Simulation summary

With HSE06+D3(BJ), we obtain for RhTeCl (No. 12) (remark: doubtful) an electron effective mass m* of 0.46 m_e. Calculations on ordered Al0.5Ga0.5PTe2Se2 (No. 1) with DFT (r2SCAN) yield an electron effective mass m* of 0.62 m_e.